Computed values

Formula	Symmetry	Case	Theory	Density of states N(E) averaged over approximately EF ± 0.4 eV [states/eV per atom]
ScTiZr6Cu4	I4mm, tetragonal	+2.4% isotropic strain within the (001) plane	vdW-DF-cx	0.814
Hf3Nb3Au2	R32, rhombohedral	-	WC	0.708